Computed values

Within r²SCAN, Ba2Sr3O9 in P1, No. 1 is found to have a K_0 of 74 GPa.
Within r²SCAN, BaGeC2 in Cmcm, No. 63 is found to have a K_0 of 66 GPa.